monoclinic HfO2 (space group P21/c), Co on Hf's site, net spin 2 μB at charge +1 and 3 μB at charge 0, in a metastable form at charge 0 | hybrid DFT (HSE06) (remark: the same atoms are lower as another defect; the spin is unsure; a lower electronic state was found; such energies were too low in their lab check) | vertical transition energy for radiative electron capture, initial charge state +1: 3.80 eV